MgTaAs2 (P63/mmc), (10-12) surface; DFT-r2SCAN; surface energy σ 1.08 J/m²
Ga15PdY16O48 (P-1, No. 2); r²SCANh; theoretical density 6.33 g/cm³; signed distance to the hull of all other phases (positive above) 40 meV atom⁻¹